First-principles data

Q: What does r2SCAN give for YIr$_2$O$_6$ (P-31m, no. 162)?
A: The computed band gap including spin-orbit coupling is 0.17 eV.

Q: What does r2SCAN give for Hf$_2$NbAu (P4/mmm, no. 123)?
A: The electric field gradient (EFG) V$_{zz}$ at gold nuclei is -28.9 ×10²¹ V/m², the Au quadrupolar asymmetry parameter η$_Q$ is 0.00, the absolute value of the nuclear quadrupole coupling constant of gold is 382 MHz and the highest-frequency Au NQR line is 191 MHz.

Task: estimate the r2SCAN + spin-orbit coupling result for FePd$_6$Bi (Fm-3m, no. 225).
Answer: magnetocrystalline anisotropy coefficient -0.15 MJ/m³ and E$_{MAE}$ -0.12 meV per magnetic atom

Q: What does r2SCAN give for the 193Ir Mössbauer spectrum of HoIrSi (Pnma)?
A: The Mössbauer quadrupole splitting of iridium is -2.55 mm/s, the electric field gradient (EFG) V$_{zz}$ at iridium nuclei is -14.5 ×10²¹ V/m² and the Ir quadrupolar asymmetry parameter η$_Q$ is 0.94.

Task: estimate the r2SCAN result for Sr3IrAg (C2/m).
Answer: mean atoms-in-molecules (AIM) basin volume for Sr 28.2 Å^3, mean atoms-in-molecules (AIM) basin volume for Ir 38.4 Å^3 and mean atoms-in-molecules (AIM) basin volume for Ag 50.9 Å^3

Q: What does r2SCAN+U give for CrNb$_3$(PO$_4$)$_6$ (R3, no. 146) (T = 300 K)?
A: The percentage contribution of four-phonon processes to the scattering of heat-carrying phonons is 12 and the wave-like tunneling share of κ$_L$ in percent is 33.

Q: What does r2SCAN give for AgPdF$_6$ (P-1, no. 2)?
A: The electron effective mass at 28° from the normal to the ac plane is 8.3 m_0, the conduction-band effective mass at 11° from [111] is 12 m_0 and the conduction-band effective mass at 28° from [11−1] is 18 m_0.

Task: estimate the r2SCAN + spin-orbit coupling result for electrons in Y3CuGeS7 (P63).
Answer: (S²σ/τ)_max at room temperature subject to abs(S) ≥ 100 μV/K 13 ×10¹⁰ W/(m K² s)

Task: estimate the r2SCAN shifted to the HSE06 gap result for CaAg$_3$F$_6$ (Cmmm, no. 65).
Answer: α$_{dir}$(589 nm) 29 per μm

Task: estimate the r2SCAN + spin-orbit coupling result for Fe$_2$CoP (I-4, no. 82).
Answer: magnetocrystalline anisotropy coefficient -0.28 MJ/m³ and E$_{MAE}$ -0.026 meV per magnetic atom

Task: estimate the r2SCAN result for Sr$_2$MgIn (Cmcm, no. 63).
Answer: electric field gradient (EFG) V$_{zz}$ at strontium nuclei -2.18 ×10²¹ V/m², Sr quadrupolar asymmetry parameter η$_Q$ 0.77, absolute value of the nuclear quadrupole coupling constant of strontium 16.0 MHz, highest-frequency Sr NQR line 2.54 MHz, electric field gradient (EFG) V$_{zz}$ at magnesium nuclei -1.65 ×10²¹ V/m² and Mg quadrupolar asymmetry parameter η$_Q$ 0.68

Q: What does r2SCAN with HSE06 band edges give for Al on Ti's site in Lu2Ti4O11 (C2/c) (site 8f at 0.03 0.48 0.4, in the growth that favours it most)?
A: The formation energy for E$_F$ in the middle of the band gap is 0.76 eV.

Task: estimate the r2SCAN+rVV10 result for Ba$_4$RhPt (C2/c, no. 15).
Answer: nearest-neighbour bond length d(Ba–Rh) 2.80 angstrom and nearest-neighbour bond length d(Ba–Pt) 3.05 angstrom

Q: What does r2SCAN give for the 197Au Mössbauer spectrum of La4Ni2Au (Cc)?
A: The Mössbauer quadrupole splitting of gold is 2.74 mm/s, the electric field gradient (EFG) V$_{zz}$ at gold nuclei is 24.4 ×10²¹ V/m² and the Au quadrupolar asymmetry parameter η$_Q$ is 0.60.

Q: What does r2SCAN+rVV10 and r2SCAN give for Cs$_2$Ba$_3$Cu$_2$Sb$_2$S$_{10}$ (C2/m, no. 12)?
A: The polaron effective mass m$_p$* (holes) is 9.7 m_0.

Q: What does r2SCAN give for MgPt$_2$Zn (Cmmm, no. 65)?
A: The electric field gradient (EFG) V$_{zz}$ at platinum nuclei is 21.0 ×10²¹ V/m² and the Pt quadrupolar asymmetry parameter η$_Q$ is 0.09.